{"compound": "CuGa2SiN4", "space_group": "P-6m2", "system": "Al substituting for Si, 1 in 4", "method": "MACE-MPA-0 (machine-learned potential)", "ΔE_sub [eV]": -0.47}
{"compound": "alpha-gallia", "space_group": "R-3c, #167", "system": "(0001) surface plane, thickness t = 4.5 Å", "method": "PBE+D3", "remark": "doubtful: it includes the strain energy of another functional's geometry", "E_surf [J m-2]": 1.37}
{"compound": "MgAlB4", "space_group": "Immm, #71", "system": "neutral vacancy on the Al sublattice, 24-atom supercell, elemental reference states", "method": "LDA", "remark": "doubtful: it includes the strain energy of another functional's geometry", "E_form [eV]": 2.33}
{"compound": "LaAu3", "space_group": "P63/mmc, #194", "system": "(0001) surface plane, thickness t = 9.4 Å", "method": "PBEsol", "calculated band gap Eg [eV]": 0.00}
{"compound": "SrHfMoO6", "space_group": "F-43m, #216", "system": "neutral Li at an interstitial site, 36-atom host supercell", "method": "PBE", "maximum change in position of a host atom [Å]": 0.352}
{"compound": "In6PAs5", "space_group": "P3m1", "method": "HSE06", "remark": "doubtful", "calculated maximum bandgap in the neighbourhood of the Fermi energy [eV]": 0.519}
{"compound": "BC8 elemental silicon", "system": "As on a lattice site, 1 out of 32", "method": "AM05", "remark": "doubtful: it includes the strain energy of another functional's geometry", "ΔE_sub [eV]": 0.21}
{"compound": "chalcopyrite beryllium silicon nitride", "system": "(110) surface plane, thickness t = 10.1 Å", "method": "RPBE", "conduction band minimum below the vacuum level [eV]": 3.54}